Simulation summary

Crystal & Space group & System & Theory & Remark & Result \\
\hline
Ga dangling bond back-bonded to three N atoms near the interface of Si$_3$N$_4$ on the polar faces of Al$_{0.25}$Ga$_{0.75}$N & - & interface 1: metal-face Al$_{0.25}$Ga$_{0.75}$N(0001)/Si$_3$N$_4$, 0.6 Å into Al$_{0.25}$Ga$_{0.75}$N & TASK & one site in one model; a metastable level in HSE06; the same calculation in HSE06 failed its lab check on Si and SiC & ε(+1/0) − E$_{VBM}$, Al$_{0.25}$Ga$_{0.75}$N 2.35 eV \\
tetragonal Hf$_3$P & P4$_2$/n & - & rev-vdW-DF2 & - & d$_{min}$(Hf-Hf) 2.907 Å; minimum Hf-P distance 2.659 Å \\
reaction COH* → OH* + C* on Ni/Si-terminated NiSi(010) (axes b < a < c) & - & - & rev-vdW-DF2 & - & stretched C-O bond length in the TS geometry (bond breaking) 1.79 Å; absolute value of the transition-state imaginary frequency, frozen slab 240 cm⁻¹; net QTAIM charge on the adsorbate in the transition state -1.66 e; change in forward activation energy on including zero-point energy -0.06 eV \\
amorphous HfO2 with 6.7 F per nm² & - & reaction Hf* + 4 F* + 3 Si(CH3)3(OCH3)(g) → Hf vacancy + HfF(OCH3)3(g) + 3 SiF(CH3)3(g) at a top Hf atom (originally bonded to 5 F and 1 O), 1.19 nm² cell & ωB97M-V//r2SCAN+rVV10 & r2SCAN+rVV10 missed its lab check on which materials etch; one patch of a glass that a learned potential made; the surface is metastable, as it has a lower form & overall energy of reaction per atom etched 4.18 eV \\
β-Si3N4(0001) with 6.0 OH and 6.0 NH per nm² & - & reaction RuCpEt(CO)2 → Ru(C5H5)Et(CO)* + CO (RuCpEt(CO)2 = dicarbonyl(cyclopentadienyl)(ethyl)ruthenium), 1.50 nm² cell & optB88-vdW//r2SCAN+rVV10 & r2SCAN+rVV10 missed its lab check on barriers; the slab has a lower form & reaction barrier from the adsorbed state 2.06 eV; transition-state energy relative to the separated reactants 1.24 eV \\
Cd + Sb system (two neutral atoms in free space) & - & lowest electronic state found, relative to the separated-atom limit & scalar-relativistic ωB97M-V & not checked against measurements & two-body interaction energy at 1.4 Å separation 49.77 eV; two-body interaction energy at 1.5 Å separation 32.74 eV; two-body interaction energy at 1.6 Å separation 21.65 eV; two-body interaction energy at 1.8 Å separation 9.440 eV; two-body interaction energy at 2 Å separation 3.961 eV; two-body interaction energy at 2.2 Å separation 1.538 eV \\
Al-doped 3C-SiC (F-43m, 4.5×10²⁰ cm⁻³, 0.926% of Si sites substituted) & - & periodic neutral impurities, r2SCAN lattice of the undoped host, spin-orbit coupling neglected & TASK on r2SCAN geometries & not checked against measurements & doped-to-undoped band velocity ratio at the Fermi surface, corrected for supercell band folding 0.94; unfolded spectral weight at the Fermi level 83 %; Al band character at E$_F$ 1.4 %; projected weight of the undoped band on the atom to be replaced, at the Fermi surface 0.2 % \\
OH-terminated amorphous SiO$_2$ (4.1 OH nm⁻²) & - & bis(cyclopentadienyl)dihydridomolybdenum adsorbed on a full inhibitor layer of (dimethylamino)trimethylsilane (bound by SiMe3(NMe2) + H* → SiC3H9* + C2H7N; 2.8 per nm²), less one molecule per cell,, lateral cell area: 1.45 nm² & rev-vdW-DF2//r2SCAN+rVV10 & not checked against measurements; one patch of a glass that a learned potential made; the slab has a lower form & molecular adsorption energy (negative if bound) -0.67 eV \\
RuHCl(CO)$_3$ adsorbed on the (100) facet of RuAl with Al as the terminating layer & - & - & rev-vdW-DF2 & some starts fell apart, so it may be short-lived & Bader net charge Q$_{ads}$ -2.18 e; ΔΦ$_{ads}$ at an area of 1.07 nm² per adsorbate 1.50 eV; highest harmonic wavenumber of the adsorbate 2027 cm⁻¹ \\
cubic elemental silicon & Fd$\bar{3}$m & Pd interstitial at the (111) intrinsic stacking fault, q = 0 & PBEsol on rescaled r2SCAN geometries (VASP) & not checked against measurements & defect–fault interaction energy at the energetically preferred fault site, negative if attractive -0.024 eV \\
MoOF/Mo(111) & - & - & RPBE//rev-vdW-DF2 & the same calculation in rev-vdW-DF2 missed its lab check & adsorbate binding energy (negative = attractive) -5.28 eV; E$_f$ (vs. Mo(s), HF(g), H$_2$O(g), H$_2$(g)) -2.44 eV \\
dissociative electron ionisation of an isolated RhH(PF$_3$)$_2$ molecule into RhH(PF$_3$)⁺, neutral PF$_3$ and 2 outgoing electrons & - & - & B2GP-PLYP-D3(BJ)//ωB97X-D3(BJ) & not checked against measurements & thermodynamic energy threshold E$_{thr}$ at 0 K 9.74 eV \\
H_i in a-In-Ga-O (In:Ga = 1:2) & - & 180-atom cell, configuration 1, Fermi energy at the conduction band edge, ½H$_2$ reference & HSE06 (relaxed in HSE06) & a learned potential made the glass; not checked against measurements & formation energy at the most stable site in charge state +1 -0.82 eV; energy of formation at the most favourable site (charge -1, only the hydride included at -1) 0.44 eV \\
Ru(0001), with a quarter layer of O in hcp hollows (2×2) & - & surface Ru atom (bonded to 9 Ru, and to N of the adsorbate; 1.2 Å below the adsorbate-free surface's top heavy atom) beside intact adsorbed 1,2,4-triazole, coverage 0.99 per nm² & r2SCAN ΔSCF on r2SCAN+rVV10 geometries & its lab check passed, but had no case like this & Ru 3d5/2 core-level binding energy (CLBE, Fermi-level reference, aligned to one measured peak) 279.73 eV; Ru 3d5/2 CLS relative to the substrate component -0.26 eV; Ru 3d5/2 BE shift from the substrate line (initial-state part only) -0.25 eV; Ru 3d5/2 final-state shift vs. the substrate line -0.01 eV \\
c-boron monoarsenide & - & Ta$_{i}$, +1 charge state, 1 × 10²⁰ defects per cm³, excluding phonon scattering by free carriers & r2SCAN + T-matrix and Boltzmann transport & this method missed its lab check on dopants that give free carriers & κ$_L$ at 200 K 82.0 W/m-K; κ$_L$ at 400 K 56.8 W/m-K; κ$_L$ at 600 K 47.1 W/m-K \\
4H-SiC & P63mc & B on C's site next to interstitial O, in its lowest form at each charge & r²SCAN & not checked against measurements & E(+/-) - E$_{VBM}$ 1.42 eV; shift per unit pressure of the (+1/-1) defect level measured from the valence band edge, E$_T$ − E$_V$ 7 meV/GPa; d(E$_C$ − E$_T$)/dp, +1/-1 level -4 meV/GPa \\